Simulation summary

formula, symmetry, method, result
GaPd₄Sc₂Ca, R3̄m, r2SCAN, interband ε2 (3 eV) 8.1; interband ε2 (5 eV) 9.9
Y3Ni2Sn4, C2/m, r2SCAN, plasma frequency 2.53 eV; rms Fermi velocity 3.62 ×10⁵ m/s; resistivity times mean free path 29.0 ×10⁻¹⁶ Ω m²; lowest plasma frequency 2.11 eV; highest plasma frequency 3.03 eV; resistivity times mean free path along best axis 20.7 ×10⁻¹⁶ Ω m²
Mn₃Si₂Te₆ (manganese silicon telluride), P3̄1c, r2SCAN+rVV10 shifted to the HSE06 gap, refractive index at 589 nm (across c) 4.02; refractive index at 589 nm (along c) 3.70
ordered Cs₀.₅Na₀.₅Sb, Pnma, r2SCAN+rVV10, plasma frequency 1.00 eV; rms Fermi velocity 3.08 ×10⁵ m/s; resistivity times mean free path 169 ×10⁻¹⁶ Ω m²; lowest plasma frequency 0.63 eV; highest plasma frequency 1.45 eV; resistivity times mean free path along best axis 90.0 ×10⁻¹⁶ Ω m²